## second intermediate species formed when an aqueous HF2⁻ ion breaks the molybdenum–oxygen bond of the MoO3 model compound MoO2(OH)-OMoO2OH, 4 further explicit waters, etchant at 1 mol/L, a path on which the metal first binds the new group; at this point: with the bond whole and a new group other than water on the metal
ωB97M-V/SMD//B3LYP-D4 results
Wiberg bond index of the Mo–O bond to the leaving group: 0.66
central Mo atomic charge (IAO): 1.95 e
net atomic charge of the leaving O from IAO population analysis: -0.81 e